Computed values

| compound | symmetry | system | functional | remark | result |
|---|---|---|---|---|---|
| ZnMg3S2Te2 | Pmm2, No. 25 | - | GGA-PBEsol | - | enthalpy of formation -0.94 eV/atom |
| CdZnCa2P2 | Cm, No. 8 | 1/1 superlattice | BLYP+D3(BJ) | - | V/N 21.8 Å^3/atom |
| Mg2Zn2Cd2S4TeSe | Cm | 1 + 1 superlattice | HSE03 | - | calculated energy band gap 1.58 eV |
| chalcopyrite MgGeSb2 | - | - | GGA-PBEsol | doubtful: the gap is so narrow that the bands may be inverted | conduction-band effective mass 0.04 mₑ |
| AuNi2 | P-3m1, No. 164 | - | WC | - | magnetization M 0.40 μB/atom |
| GaAlAg2O4 | R-3m, No. 166 | 1/1 superlattice | LDA | doubtful: it includes the strain energy of another functional's geometry | enthalpy of formation -1.98 eV/atom |
| Pt2FeMg | Pmmm, No. 47 | - | MS-PBEl | doubtful: it includes the strain energy of another functional's geometry | enthalpy of formation -0.55 eV/atom |
| MoCrNbTaC2 | P3m1, No. 156 | 2/2 superlattice | r²SCAN | - | DOS near E_F (about ±0.4 eV) 0.443 states/eV per atom |